* gallium mononitride, Tc substituting for Ga, charge +1, spin 1/2, about Cs symmetry, nucleus: Ga with 4 N at 1.94 to 1.97 Å, 3.28 Å from the atom with the most spin, mean of 2 alike: PBEsol on HSE06 geometries C_Q(⁶⁹Ga) 7.18 MHz, N↑ − N↓ in the atom's Voronoi cell 0.003 electrons